Calculated properties

Co2O(AsO4) [Pnnm, #58] by r2SCAN+U => ⟨q_Bader⟩(Co) 1.53 e, ⟨q_Bader⟩(As) 2.83 e, ⟨q_Bader⟩(O) -1.18 e
Cs4AgAuAs2 [C2/m] by HSE => calculated bandgap energy 1.5 eV
Hf2ZrPt [P4/mmm] by r²SCAN => size of the Zr NMR quadrupolar coupling CQ 23.5 MHz, position of the highest-frequency peak in the zirconium NQR spectrum 7.04 MHz
KHC2O4 [P21/c] by r2SCAN+rVV10 => ⟨q_Bader⟩(K) 0.89 e, ⟨q_Bader⟩(H) 0.66 e, ⟨q_Bader⟩(C) 1.74 e, ⟨q_Bader⟩(O) -1.26 e
Na4U3TiN8 [C2, #5] by r²SCAN => electron density-of-states effective mass 12 m0, effective density of states in the conduction band at 300 K 9.9e+20 per cm³, energy difference from the first conduction band to the next with the same spin 0.01 eV, hole effective mass 41 m0, mh* (DOS) 24 m0, effective DOS Nv (T = 300 K) 2.9e+21 per cm³
Ti3NbSn2 [Cmmm, #65] by r²SCAN => elastic shear modulus 54.4 GPa, E 142 GPa, Poisson's ratio σ 0.31, D_calc 7.14 g/cm^3, modulus of hydrostatic compression 124 GPa, elastic anisotropy index Aᵁ 0.92
Ca3Ag2Au [P4/mmm, #123] by r²SCAN (remark: metallic, and in good metals electrons carry most of the heat) => Pugh's ductility index (B/G) 2.62, longitudinal elastic wave velocity (vl) 3.34 km/s, shear-wave speed cs 1.68 km/s, average speed of sound 1.89 km/s, θ_Debye 193 K, theoretical minimum κL 0.44 W/m-K
TlGdP2S6 [P2_1, #4] by r2SCAN+rVV10 => Gd spin moment magnitude (with SOC) 6.97 μ_B, total spin magnetic moment with spin-orbit coupling 6.97 μB per formula unit